First-principles data

MgHf4N5 in Immm by PET-MAD-S 1.6 (machine-learned potential) → lowest optical phonon at the zone centre (negative if imaginary) 102.3 cm⁻¹
AIS in P3m1, #156 by PBEsol → lowest optical phonon at the zone centre (negative if imaginary) 30.69 cm⁻¹
Ti2Ni5 in R-3m, #166 by EAM (force field) → lowest optical phonon at the zone centre (negative if imaginary) 50.40 cm⁻¹
TiWMn4 in P-3m1, #164 by SevenNet-0 (machine-learned potential) → lowest optical phonon at the zone centre (negative if imaginary) 83.25 cm⁻¹
ordered Ga0.2Al0.8As0.2Sb0.8 in Cm, #8 by MACE-MPA-0 (machine-learned potential) → lowest optical phonon at the zone centre (negative if imaginary) 56.04 cm⁻¹
CoPdAu2Sn4 in C2/m by SevenNet-l3i5 (machine-learned potential) → lowest optical phonon at the zone centre (negative if imaginary) 43.34 cm⁻¹
LiVPtCd in F-43m, #216 by PET-OMat-S+D3(BJ) (machine-learned potential) → lowest optical phonon at the zone centre (negative if imaginary) 176.1 cm⁻¹
Pb2CdO3 in I4/mmm by PBEsol → lowest optical phonon at the zone centre (negative if imaginary) -90.77 cm⁻¹
ordered Na0.8K0.2I in R-3m, #166 by SevenNet-0 (machine-learned potential) → lowest optical phonon at the zone centre (negative if imaginary) 25.86 cm⁻¹
ordered Hf0.5Zr0.5TiCrRu in P-4m2, #115 by r2SCAN (remark: doubtful) → lowest optical phonon at the zone centre (negative if imaginary) 109.1 cm⁻¹
beta-indium monoselenide, +2% uniaxial strain along [0001] by rVV10 → lowest optical phonon at the zone centre (negative if imaginary) 13.82 cm⁻¹
ordered HgMn3S3.5Se0.5 in P3m1, #156 by MACE-MPA-0 (machine-learned potential) (remark: not the ground state) → lowest optical phonon at the zone centre (negative if imaginary) 16.30 cm⁻¹
La4In5Te13 in Pbam by SevenNet-0 (machine-learned potential) → lowest optical phonon at the zone centre (negative if imaginary) -28.81 cm⁻¹
Zr5Zn4Al in P4/mmm, #123 by HSE06 (remark: doubtful: it relaxed to a cell whose proportions differ from the given one's by over 8%) → lowest optical phonon at the zone centre (negative if imaginary) 63.51 cm⁻¹
Co2Pd8Ga in C2/m by PET-OMat-S (machine-learned potential) → lowest optical phonon at the zone centre (negative if imaginary) 75.75 cm⁻¹
alpha-niobium dioxide, +0.5% biaxial strain in the (001) plane by r2SCAN → lowest optical phonon at the zone centre (negative if imaginary) 73.28 cm⁻¹